{"compound": "NaSrLaF₆", "space_group": "#143", "system": "O dopant on a F site (next to 8 F, 1 La, 1 Na and 2 Sr), O doping level: 5.56%", "method": "DD-r²SCANH", "remark": "doubtful", "calculated widest gap near the Fermi level [eV]": 7.591}
{"compound": "Na₄MgSiGeSe₆", "space_group": "#1", "method": "LAK", "remark": "doubtful: it includes the strain energy of another functional's geometry", "energy of formation [eV/atom]": -1.0}
{"compound": "BaBi₃", "space_group": "#221", "system": "(311) facet, 6.1 Å slab", "method": "DFT-PBEsol", "calculated band gap [eV]": 0.0}
{"compound": "MnGaAlO₄", "space_group": "#63", "system": "neutral Ga-on-Mn antisite defect, supercell of 28 atoms", "method": "PBEsol+DMFT", "remark": "not the ground state", "largest lasting moment of a d shell in the paramagnet [μB]": 4.867, "largest instantaneous moment of a d shell [μB]": 4.880}
{"compound": "FePt4Zn", "space_group": "P4/mmm", "system": "(110) surface, 3.9 Å film", "method": "DFT-PBEsol", "calculated band gap [eV]": 0.0}
{"compound": "WSi2O6", "space_group": "C2/c", "method": "DFT-HSE06", "calculated widest gap near the Fermi level [eV]": 2.082, "calculated gap between filled and empty levels [eV]": 1.233}
{"compound": "ordered Mg₀.₅Zn₀.₅Te", "space_group": "#33", "system": "(100) facet, 11.4 Å slab", "method": "DFT-HSE06", "calculated smallest direct gap [eV]": 2.945}
{"compound": "RuCoNi₃Ag₃", "space_group": "#1", "method": "PET-OMat-S (machine-learned potential)", "energy of mixing from RuCo4Ag3 and RuNi4Ag3 in the Cm structure [meV/atom]": -0.270}
{"compound": "TaNbMo2", "space_group": "P4/mmm", "system": "(110) surface, 9.0 Å film", "method": "DFT-r2SCAN", "density of states within about 0.2 eV of the Fermi level [states/eV per atom]": 0.867}
{"compound": "CoNi", "space_group": "#164", "system": "(101̄1) facet, 4.1 Å slab", "method": "DFT-HSE06", "remark": "doubtful: the cells may be in different spin or electronic states, so their differences needn't come from the stated change", "work function [eV]": 4.0}
{"compound": "kyanite (Al₂SiO₅)", "space_group": "#2", "system": "Ag dopant on an Al site (site 4 of 4), substituted fraction x = 1/8", "method": "DFT-PBEsol", "substitution energy [eV]": 9.3}
{"compound": "Sc₂In₂Al₂GaN₇", "space_group": "#8", "method": "DFT-r2SCAN", "remark": "doubtful: the cell and its end members may not have kept one structure", "energy of mixing from Sc2In2Ga3N7 and Sc2In2Al3N7 in the Cm structure [meV/atom]": 2.113}